Compound  Symmetry  Method  Volume [Å³ per atom]
Ta$_{2}$Ba$_{2}$TeO$_{10}$  Pbca  r²SCAN  15.1
AgMgLaCa  P4mm  r²SCAN  28.8